Simulation summary

crystal & system & theory & remark & Ga 2p XPS binding energy shift vs. the mean over Ga atoms in the defect-free film [eV] \\
\hline
amorphous oxide of Ga and Zn in the atomic ratio 2:1 & Ga atom (neighbours O at 1.86, 1.87, 1.90 and 1.91 Å; nearest metal Ga at 2.87 Å; 2.28 Å from the defect) at an O vacancy (charge +2; the missing O was bonded to 2 Ga and 1 Zn; nearest metals Ga at 2.0 Å, Ga at 2.3 Å, Zn at 2.5 Å, Ga at 3.1 Å and Ga at 3.4 Å) & r²SCAN ΔSCF & not checked against measurements; a learned potential made the glass; includes a lasting rearrangement of the glass; without the cell's charged background, about 0.2 eV higher per unit of positive charge & 0.87 \\
amorphous oxide of In and Ga in the atomic ratio 1:5 & Ga atom (neighbours O at 1.79, 1.80, 1.85 and 1.95 Å; nearest metal Ga at 2.73 Å; 2.97 Å from the defect) at interstitial H (charge +1; as a hydroxyl; nearest metals Ga at 2.4 Å, In at 2.6 Å, Ga at 2.7 Å, Ga at 2.9 Å and Ga at 3.0 Å) & r²SCAN ΔSCF & not checked against measurements; a learned potential made the glass; without the cell's charged background, about 0.2 eV higher per unit of positive charge & 0.03 \\
a-In–Ga–Zn–O with cation ratio In:Ga:Zn = 3:2:1 & Ga atom (neighbours O at 1.79, 1.80, 1.83 and 1.95 Å; nearest metal In at 3.02 Å; 2.36 Å from the defect) at interstitial H (charge +1; as a hydroxyl; nearest metals Ga at 2.4 Å, In at 2.5 Å, In at 2.8 Å, In at 2.9 Å and In at 3.0 Å) & HSE06 ΔSCF on r²SCAN geometries & not checked against measurements; a learned potential made the glass; without the cell's charged background, about 0.2 eV higher per unit of positive charge & 0.29 \\
amorphous oxide of Ga and Zn in the atomic ratio 5:1 & Ga atom (with a share of the trapped electrons; neighbours O at 1.85, 1.87 and 1.96 Å; nearest metal Zn at 2.64 Å; 1.7 Å from the defect) at an O vacancy (charge 0; the missing O was bonded to 2 Ga and 1 Zn; nearest metals Zn at 1.6 Å, Ga at 1.7 Å, Ga at 1.7 Å, Ga at 3.2 Å and Ga at 3.7 Å) & HSE06 ΔSCF on r²SCAN geometries & not checked against measurements; a learned potential made the glass & 0.06 \\